Computed values

With GGA-PBEsol, we obtain for a neutral C-on-Ge antisite defect (site 2 of 5) in Sn3Si5C3Ge5 (Pm, monoclinic) (32-site supercell, all Δμ = 0 relative to the elemental phases) a formation energy E_f of 1.60 eV.
Calculations on a neutral Cu-on-Rh antisite defect in MoRh2Cu (I4/mmm, tetragonal) (32-site supercell, all Δμ = 0 relative to the elemental phases) with GGA-PBEsol yield a formation energy E_f of 0.67 eV.